BEEF-vdW on rev-vdW-DF2 geometries gives an ordered monolayer of the thiol C2H6S (R-SH → RS* + H*, R = ethyl, H* on a surface anion) on unmodified GaN (10-10) surface (4.06 molecules per nm², 2 per cell) (remark: this kind of calculation missed its lab check; such changes were mostly too negative) a coating-induced vacuum level shift without band bending of -0.78 eV. rev-vdW-DF2 predicts that an ordered monolayer of the carboxylic acid C13H23F3O2 (R-COOH → RCOO* + ½ H2, R = 12,12,12-trifluorododecyl) on bare Cu(100) (4.51 molecules per nm², 2 per cell) (remark: this kind of calculation missed its lab check; such changes were mostly too negative) has a Φ_coated − Φ_uncoated of 0.57 eV. optB88-vdW on rev-vdW-DF2 geometries gives an ordered monolayer of the carboxylic acid C12H22O2 (R-COOH → RCOO* + H*, R = undec-10-enyl, H* on a surface anion) on adsorbate-free rutile-type TiO2(110) (5.23 molecules per nm², 2 per cell) (remark: this kind of calculation missed its lab check; sensitive to the slab's thickness; such changes were mostly too negative; not every molecule is bonded to the surface; protons moved, so the layer isn't quite the equation's product) a coating-induced vacuum level shift without band bending of -1.55 eV. r2SCAN+rVV10 on rev-vdW-DF2 geometries predicts that an ordered monolayer of the phosphonic acid C12H11O3P (R-PO(OH)2 → RPO3H* + ½ H2, R = biphenyl-4-yl) on unmodified RuAl (110) surface (3.19 molecules per nm², 2 per cell) (remark: this kind of calculation missed its lab check; r2SCAN+rVV10's magnetism here may be an artefact; such changes were mostly too negative) has a Φ_coated − Φ_uncoated of -1.75 eV. optB88-vdW on rev-vdW-DF2 geometries predicts that an ordered monolayer of the phosphonic acid C2H7O3P (R-PO(OH)2 → RPO3H* + ½ H2, R = ethyl) on clean iridium (111) surface (3.93 molecules per nm², 1 per cell) (remark: this kind of calculation missed its lab check; such changes were mostly too negative; noisy by about 0.05 eV) has a Φ_coated − Φ_uncoated of -1.99 eV. optB88-vdW on rev-vdW-DF2 geometries predicts that an ordered monolayer of the amine C4H11N (R-NH2 → RNH2*, R = butyl) on clean gold (111) surface (5.49 molecules per nm², 2 per cell) (remark: this kind of calculation missed its lab check; such changes were mostly too negative; noisy by about 0.05 eV; without the herringbone reconstruction; not every molecule is bonded to the surface) has a Φ_coated − Φ_uncoated of -2.21 eV. BEEF-vdW on rev-vdW-DF2 geometries gives an ordered monolayer of the alcohol C8H18O (R-OH → RO* + ½ H2, R = octyl) on clean platinum (111) surface (4.28 molecules per nm², 2 per cell) (remark: this kind of calculation missed its lab check; such changes were mostly too negative) a Φ_coated − Φ_uncoated of -1.21 eV. BEEF-vdW on rev-vdW-DF2 geometries gives an ordered monolayer of the alkyne C14H26 (R-C≡CH → RCC* + ½ H2, R = dodecyl) on bare Ag(111) (3.97 molecules per nm², 2 per cell) (remark: this kind of calculation missed its lab check; such changes were mostly too negative) a Φ_coated − Φ_uncoated of -1.19 eV.